am-InGaZnO4, Ga atom (with a share of the trapped electrons; neighbours O at 1.87, 1.90 and 1.93 Å; nearest metal Zn at 2.62 Å; 1.82 Å from the defect) at an O vacancy (charge 0; the missing O was bonded to 1 Ga and 3 Zn; nearest metals Zn at 1.7 Å, Zn at 1.8 Å, Ga at 1.8 Å, Zn at 2.6 Å and In at 3.4 Å) by r2SCAN (remark: a learned potential made the glass) -> change in s-orbital occupation in the atomic sphere relative to the same atom in the defect-free structure 0.07
a-SiO2 surface with an areal OH density of 4.1 × 10¹⁴ cm⁻², reaction O-H* + SiMe3(NHSiMe3) → O-SiMe2(NHSiMe3)* + CH4 (first ligand exchange), 1.45 nm² surface cell by rev-vdW-DF2//r²SCAN+rVV10 (remark: not checked against measurements; one patch of a glass that a learned potential made) -> reactant adsorption energy (negative if bound) -1.19 eV, overall reaction energy ΔE (isolated reactants → isolated products) -1.78 eV, reaction energy ΔE at the best site sampled, with reactants and products at infinite separation -2.14 eV, pre-desorption reaction energy E_rxn (vs. separated reactants) -2.02 eV, volatile by-product desorption energy 0.24 eV